First-principles data

LAK on r²SCAN geometries predicts that an O atom (bonded to 1 In, 1 Ga and 1 Zn; 2.95 Å from the defect) at an O vacancy holding two H (charge 0; as two H on metals; the missing O was bonded to 2 Ga and 1 Zn; nearest metals Ga at 1.9 Å, Zn at 2.1 Å, Ga at 2.2 Å, In at 3.4 Å and Ga at 3.7 Å) in low-density non-crystalline InGaZnO4 (mass density 5.24 g/cm³) (remark: such values missed their lab check; a learned potential made the glass) has a NQCC C_Q for ¹⁷O of 4.98 MHz.